DFT results

amorphous InGaZnO4 of low density (4.75 g/cm³), O atom (bonded to 2 In and 1 Zn; 3.62 Å from the defect) at interstitial H (charge -1; as a hydroxyl; nearest metals Zn at 2.3 Å, In at 2.6 Å, In at 2.7 Å, In at 2.8 Å and Ga at 2.9 Å) by HSE06 on r²SCAN geometries (remark: such values missed their lab check; a learned potential made the glass; metals trap two of the electrons, and in HSE06 such forms are almost never as stable as charge +1; includes a lasting rearrangement of the glass) => electric quadrupole coupling constant C_Q of the O-17 nucleus 4.83 MHz